Calculated properties

A Ge_{Si} center (next to 2 Mo, 5 Si and 3 W) in MoW2Si6 (Immm) (8.33% Ge) was studied in DFT (PBE), where its unit-cell edge length a equals 3.236 Å, its b-axis lattice constant equals 7.900 Å, its lattice parameter c equals 9.713 Å, its mean distance between the dopant and its 10 nearest neighbours equals 2.663 Å and its volume change per atom equals 1.057 %.

Within rVV10, MoNbS4 (P-6m2) (under +3% of biaxial strain in the (0001) plane) is found to have a unit-cell edge length a of 3.323 Å and a lattice parameter c of 12.23 Å.